iridium silicide IrSi (No. 62), random distribution of interstitial oxygen, 3.0 for every 100 atomic sites of the perfect crystal by r2SCAN on PBEsol geometries -> density of states at the Fermi level 0.28 states/(eV atom)
beta-Si₃N₄, C interstitial, charge 0, spin 1, about Cs symmetry, nucleus: Si with 3 N at 1.71 to 1.74 Å and 1 C at 1.86 Å, 2.35 Å from the atom with the most spin by PBEsol on HSE06 geometries (remark: the isotropic part lacks core polarization) -> isotropic ²⁹Si hyperfine coupling a -41.5 MHz, axial ²⁹Si hyperfine coupling b (A∥ = a + 2b) -3.80 MHz
fcc Rh Σ3 [11̄0] ATGB with (11 11 1̄)/(115) planes by DFT (r2SCAN) (remark: may include another fault beside the boundary) -> shortest Rh-Rh distance 2.54 Å
gas-phase ion-pair formation e⁻ + AlMe2(GeH3) → AlMe2⁺ + GeH3⁻ + e⁻ by r2SCAN-D4//ωB97X-D3(BJ) (remark: not checked against measurements) -> thermochemical threshold energy at 0 K 7.51 eV
isolated Sn⁰–Bi⁰ atom pair, energies in the center-of-mass system, collision at zero impact parameter, lowest state found by scalar-relativistic r2SCAN (remark: not checked against measurements) -> distance of closest approach (at 300 eV) 1.045 Å, distance of closest approach (at 1000 eV) 0.782 Å, distance of closest approach (at 3000 eV) 0.574 Å
a 5-atom Pt cluster on Ru(0001), lowest form found, unreacted with the surface by DFT-PBEsol (remark: the same calculation in r2SCAN+rVV10 missed its lab check; a larger cell may hold a lower, longer shape) -> binding energy per atom against isolated adatoms (positive if bound) 0.41 eV, energy to detach one atom as an isolated adatom 0.75 eV, energy per atom relative to the bulk metal 0.18 eV, energy to split into adsorbed clusters of 3 and 2 atoms 0.78 eV
gaseous MoOF2 by r2SCAN-D4//ωB97X-D3(BJ) (remark: the singlet is spin-contaminated, so the true gap may be twice this) -> energy of the singlet relative to the triplet 23.2 kJ/mol
a-Al₂O₃ with a surface OH coverage of 7.2 per nm², reaction O-[C4H12NSi]* + HfCl4 → O-HfCl3* + [C4H12NSi]Cl at a full inhibitor layer of bis(dimethylamino)dimethylsilane (bound by SiMe2(NMe2)2 + H* → SiC4H12N* + C2H7N; 1.8 per nm²), at a gas pressure of 10 Pa, in a 1.11 nm² simulation cell by transition-state theory on HSE06-D3(BJ)//r2SCAN+rVV10 (remark: not checked against measurements; an unconfirmed saddle; one patch of a glass that a learned potential made; the separated products may be too high; the slab has a lower form; with estimated vibrations) -> log10 of the net rate per site in s⁻¹, ignoring competing reactions (150 °C) -13.0, log10 of the net rate per site in s⁻¹, ignoring competing reactions (250 °C) -8.3, log10 of the net rate per site in s⁻¹, ignoring competing reactions (350 °C) -6.9
m-HfO₂, F-F pair (F_O–F_O), q = -1, S = 1/2, 3-fold and 3-fold coordinated O sites with mean Hf–O distances of 2.08 and 2.08 Å, approximate C1 symmetry by DD-PBE0 on HSE06 geometries -> net spin on all the F atoms 0.03 electrons, net spin on all the Hf atoms 0.66 electrons, net spin on all the O atoms 0.32 electrons
α-quartz SiO₂ (No. 154), F-Ge pair (Fᵢ–Ge_Si), charge 0, spin 1/2, about C1 symmetry, nucleus: O with 1 Si at 1.67 Å and 1 Ge at 1.97 Å, with the most spin by r2SCAN on HSE06 geometries (remark: HSE06, which gave the structure, may spread the hole too far) -> quadrupole coupling eQVzz/h of ¹⁷O -9.84 MHz, net spin on the atom (in its Voronoi cell) 0.679 electrons
gas-phase reaction MoCl5 + Si(OCH3)(OSiH3)3 → Mo(OSi(OSiH3)3)Cl4 + CH3Cl, second reactant: a molecular model of a methoxy group; surface modeled: silica by transition-state theory with Eckart tunneling on ωB97M-V//ωB97X-D3(BJ) (remark: not checked against measurements) -> log10 of the reaction probability per collision (100 °C, high-pressure limit) -28.6, log10 of the reaction probability per collision (200 °C, high-pressure limit) -24.2, log10 of the reaction probability per collision (300 °C, high-pressure limit) -21.2, log10 of the reaction probability per collision (400 °C, high-pressure limit) -19.1
Si (Fd-3m), interstitial La at the 30° Shockley partial, Burgers vector 1/6⟨112⟩, line along ⟨110⟩, glide plane (111), core structure: glide set, with its core atoms paired along the line, one defect per 15.4 Å of line by DFT (r2SCAN) (remark: this method missed its lab check) -> binding energy to the dislocation (positive if they attract, charge +1) 3.54 eV